DFT results

1. Ru3IrO8 in Cmmm, no. 65: r²SCAN (remark: doubtful) maximum distance from O to its first-shell neighbors 2.003 angstrom
2. HfZr3O8 in Pmm2, +3% biaxial strain in the (010) plane: PBE maximum distance from O to its first-shell neighbors 2.099 angstrom, ε_zz (z normal to the (010) plane) -2.320 %
3. ferroelectric orthorhombic HfO2, P = 5 GPa: r²SCAN maximum distance from O to its first-shell neighbors 2.202 angstrom, dilatation ΔV/V -2.049 %
4. YLuTa2O8 in P2, no. 3, P = 4.5 GPa: PBEsol maximum distance from O to its first-shell neighbors 1.971 angstrom, dilatation ΔV/V -2.774 %
5. SrTaNb2O6 in Amm2, no. 38, (100) in-plane biaxial strain of -3%: LDA maximum distance from O to its first-shell neighbors 2.136 angstrom, ε_zz (z normal to the (100) plane) 3.016 %
6. Si2CO6 in C2, -1% biaxial strain in the (001) plane: LDA maximum distance from O to its first-shell neighbors 1.609 angstrom, ε_zz (z normal to the (001) plane) 0.590 %
7. ordered Ba0.5Sr0.5RuO3 in Imm2, no. 44, ε_[010] = +1.5%, uniaxial: PBEsol maximum distance from O to its first-shell neighbors 2.020 angstrom, mean transverse normal strain -0.381 %
8. MoSnO4 in Cmmm, no. 65: PBE maximum distance from O to its first-shell neighbors 2.092 angstrom
9. Ta2O5 in Pbam, no. 55: PBEsol maximum distance from O to its first-shell neighbors 2.040 angstrom
10. TaNbO5 in Pm, no. 6, ε_[100] = -0.75%, uniaxial: PBE maximum distance from O to its first-shell neighbors 2.198 angstrom, mean transverse normal strain 0.230 %
11. HfZr2O6 in Immm, no. 71, P = 8 GPa: PBEsol maximum distance from O to its first-shell neighbors 2.174 angstrom, dilatation ΔV/V -2.850 %
12. GeSiO4 in P21, +3% uniaxial strain along [100]: PBEsol maximum distance from O to its first-shell neighbors 1.755 angstrom, mean transverse normal strain -0.085 %